Simulation summary

r2SCAN+rVV10 on rescaled PBEsol geometries run on iron in Im-3m, #229, (110) cleavage through a layer of substitutional Ge on Fe sites, germanium sheet concentration 4.55/nm², equivalent to 1 in every 4 primitive planar cells, neutral supercell, split at an interlayer distance of 1.97 Å (remark: not checked against measurements) finished: change in the rigid work of separation per Ge atom (from the pure crystal's) = -0.92 eV, peak traction (in rigid separation, estimated at PBEsol's peak opening) = 32.6 GPa, relative change in the peak traction (from the pure crystal's, estimated at PBEsol's peak opening) = -6.7 %
RPBE on rescaled PBEsol geometries run on cobalt in P63/mmc, #194, (0001) cleavage through a layer of substitutional Ge on Co sites, germanium sheet concentration 4.78/nm², equivalent to 1 in every 4 primitive planar cells, neutral supercell, split at an interlayer distance of 1.98 Å (remark: not checked against measurements) finished: change in the rigid work of separation per Ge atom (from the pure crystal's) = -1.03 eV, peak traction (in rigid separation, estimated at PBEsol's peak opening) = 24.4 GPa, relative change in the peak traction (from the pure crystal's, estimated at PBEsol's peak opening) = -15.7 %